{"compound": "GaY2BBi4", "space_group": "No. 156", "method": "DFT (PBE)", "D_calc [g/cm³]": 6.540, "average nearest-neighbor distance [Å]": 2.750, "a [Å]": 4.439, "lattice parameter c [Å]": 16.28, "avg. NN distance at the Y site (4 neighbors) [Å]": 3.025}
{"compound": "ZnSc2Se4", "space_group": "No. 121", "method": "DFT (PBE)", "D_calc [g/cm³]": 3.844, "average nearest-neighbor distance [Å]": 2.523, "a [Å]": 5.983, "lattice parameter c [Å]": 11.37, "avg. NN distance at the Sc site (4 neighbors) [Å]": 2.588}
{"compound": "B2NAs", "space_group": "P-6m2", "method": "rev-vdW-DF2", "D_calc [g/cm³]": 3.387, "average nearest-neighbor distance [Å]": 1.766, "a [Å]": 3.059, "avg. NN distance at the As site (3 neighbors) [Å]": 1.766}
{"compound": "CuZr", "space_group": "Pm-3m", "system": "+0.5% uniaxial strain along [110]", "method": "DFT (PBEsol)", "D_calc [g/cm³]": 7.657, "average nearest-neighbor distance [Å]": 2.790, "d_min(Zr–first shell) [Å]": 2.790, "longest Zr bond length in the first coordination shell [Å]": 2.797, "average lateral strain [%]": -0.207, "observed": "unstrained CuZr (amorphous): density 7.404 g/cm³"}